Task: estimate the DFT-PBEsol result for CaAl2Se4 (I-4).
Answer: c33 26.17 GPa, c44 16.75 GPa, Poisson's ratio from the Hill-averaged bulk and shear moduli 0.271, longitudinal wave velocity of the polycrystalline aggregate 3.597 km/s, transverse elastic wave velocity in the polycrystal 2.015 km/s and Debye characteristic temperature from elastic data 227.5 K

Task: estimate the EAM (force field) result for C15 Mo2Zr ((001) in-plane biaxial strain of -1.2%).
Answer: elastic strain energy 5.919 meV per atom and mean in-plane stress σ_∥ (positive = tensile) -4.415 GPa